1. 4H-SiC (space group #186), boron in an interstitial position (Bᵢ), net spin 0 μB at charge +3 and 1 μB at charge +2, in a metastable form at charge +3: HISS (remark: this method missed its lab check) ε(3+/2+) − E_v 1.05 eV, E_c − ε(3+/2+) 2.63 eV